Mg3Pd2PtY3(10-10) surface [P-62m], 6.3 Å film by MS-PBEl (remark: doubtful: it includes the strain energy of another functional's geometry) → surface energy 1.18 J/m2
Sr2IrO3, (100) film, about 7 Å thick (on the ordered crystal's own axes), with Cu for the outermost Ir by HSE (remark: doubtful) → work function 2.33 eV
CuGeTa(001) surface [Pnma], 7.4 Å film by HSE (remark: doubtful: it includes the strain energy of another functional's geometry) → surface energy 2.12 J/m2
Ba3Ga2 [P4/mbm], Kr_i⁰, 30-atom cell, Ba-rich by r²SCAN → formation energy 1.48 eV